First-principles data

[HISS] Pt2Ni3Al5 in P4/mmm, (110) surface, 8.3 Å film: calculated band gap E_g = 0.00 eV
[DFT (LDA)] InSiTe3 in P-31m, #162, Mo substituting for Te (Mo_Te), on 1 of 18 sublattice sites (remark: doubtful: the moment doesn't fit the electron count, so bands are partly filled on this k-mesh): total magnetization of the cell = 2.123 Bohr magnetons, largest single-site spin moment (m_max) = 1.392 Bohr magnetons
[DFT-HSE06] indium manganese titanium sulfide (InMnTiS3) in Cmcm, #63 (remark: not the ground state; doubtful): largest single-site spin moment (m_max) = 4.274 Bohr magnetons
[TASK] Zn2HgS2Se in R3m, #160, neutral Zn antisite on the Hg site (Zn_Hg), 24 atoms per supercell: calculated widest band gap in the vicinity of the Fermi level = 1.533 eV, calculated E_gap (HOMO-LUMO) = 1.533 eV
[SevenNet-0 (machine-learned potential)] lithium copper rhodium oxide (Li2CuRhO4) in P2/m, #10, neutral Li antisite on the Rh site (Li_Rh), 32-atom simulation cell, with respect to the elemental phases: E_f = -1.04 eV
[DFT-PBEsol] Ga12Te5SeS4 in P2/m, #10: formation enthalpy = -0.29 eV/atom
[vdW-DF3-opt1] K6H4ClF in C2/m: average electron effective mass = 0.54 m0
[MACE-MPA-0 (machine-learned potential)] WCrCN in P3m1, #156, (11-20) surface, 5.6 Å thin film: surface formation energy = 2.54 J m-2
[DFT-r2SCAN] enargite-type Cu3PS4, I substituting for S (I_S) (site 2 of 3), 6.25% I-doped: total magnetization of the cell = 1 Bohr magnetons, largest single-site spin moment (m_max) = 0.203 Bohr magnetons
[DFT-HSE06] mercury sulfide (HgS) in Pmn21, #31, (100) surface, 3.8 Å thin film: calculated band gap E_g = 1.80 eV [lab value: bulk HgS (red HgS, P3121): band gap = 2.1 eV]
[DFT-r2SCAN] Ba2Ge2AsP3 in C2, #5: formation enthalpy = -0.71 eV/atom
[vdW-DF3-opt2] Sc-Au-Al compound ScAuAl in P-62c, #190, Zn substituting for Au (Zn_Au) (next to 6 Al and 3 Sc), on 1 of 12 sublattice sites (remark: doubtful: it includes the strain energy of another functional's geometry): substitution energy E_sub = 1.03 eV
[DFT-PBEsol] Zr3CoBi in P21/m, (001) surface, 13.9 Å film: surface formation energy = 1.35 J m-2
[r2SCAN+SOC] Mo5B2P in Fmmm, #69, As substituting for P (As_P), on 1 of 4 sublattice sites (remark: doubtful: it includes the strain energy of another functional's geometry): substitution energy E_sub = 1.15 eV
[DFT (LDA)] zirconium tin telluride (Zr3SnTe8) in P63mc, #186: density of states within about 0.4 eV of the Fermi energy = 0.412 states/eV per atom
[DFT-PBEsol] Ni4Co4PtFe7Pd4 in I4mm, #107: density of states within about 0.4 eV of the Fermi energy = 0.969 states/eV per atom, electron spin polarization in an energy window around E_F = -52.86 %, largest single-site spin moment (m_max) = 3.220 Bohr magnetons, mixing enthalpy with respect to P4mm PdFe2CoNi and P4mm PdPt2CoNi = -18.24 meV/atom